Simulation summary

Boron at the sulfur position (B_S) in NbS (space group P3m1) (1 out of 18) was studied in DFT (r2SCAN), where its DOS near E_F (about ±0.4 eV) equals 0.543 states/eV per atom.